Simulation summary

* La6BiSe5 (C2/m), Te substituting for Se (site 1 of 3), 1 in 15: PBEsol density of states within about 0.4 eV of the Fermi level 0.585 states/eV per atom
* Sn2Cr3Se8 (C2/m), neutral Cr vacancy (site 1 of 2), 26-atom cell: PBEsol density of states within about 0.4 eV of the Fermi level 0.502 states/eV per atom, spin polarisation near the Fermi level 41.81 %, net spin moment of the cell 12.72 μB, largest spin moment on one atom 2.745 μB